At the PBE level, V2Rh3PtGe2 [P-4m2] shows a formation energy of -0.5 eV per atom. According to vdW-DF-cx, BaPbI4 [R-3m] has a formation energy of -1.2 eV per atom. According to PBE, CsZnP [P63/mmc] has a formation energy of -0.4 eV per atom. At the r²SCAN+D4 level, B2P6S12 [P-1] shows a formation energy of -0.2 eV per atom. According to r2SCAN, Cs2CuBi [Cmcm] has a formation energy of -0.3 eV per atom. At the PBE level, Ti3Ta4Ru7 [R-3m] shows a formation energy of -0.5 eV per atom. At the PBE level, TaNb2SiB [Cmcm] shows a formation energy of -0.6 eV per atom. At the r2SCAN level, Ca2Mg3Zn3Ge3 [P-62m] shows a formation energy of -0.5 eV per atom. At the r²SCAN+rVV10 level, KCu2ClF5 [Ima2] shows a formation energy of -1.9 eV per atom. At the r²SCAN+rVV10 level, YAlH6 [R-3m] shows a formation energy of -0.4 eV per atom. At the r²SCAN+rVV10 level, Mg5TeO6(TeO3)2 [R3] shows a formation energy of -2.1 eV per atom. At the r2SCAN level, Y2Au2Sn [P4/mbm] shows a formation energy of -0.9 eV per atom. According to r²SCAN+U, Li2MnF4 [P21/c] has a formation energy of -3.0 eV per atom. At the HSEsol level, NaGaTeSe [I212121] shows a formation energy of -0.8 eV per atom. According to r2SCAN, KBa2Ta3O10 [I4mm] has a formation energy of -3.2 eV per atom. According to PBE, Pt2B [P-3m1] has a formation energy of -0.2 eV per atom.